Task: estimate the derived from HSE06 and from r2SCAN's bands with HSE06's correction to the gap (with spin-orbit coupling) result for defect chalcopyrite Ga2ZnS4 (temperature: 300, carriers: holes, doping: 19).
Answer: computed band gap with spin-orbit coupling 3.48 eV

Task: estimate the r2SCAN+rVV10 result for Zn2AsPSe6 (space group R3).
Answer: formation energy -0.32 eV per atom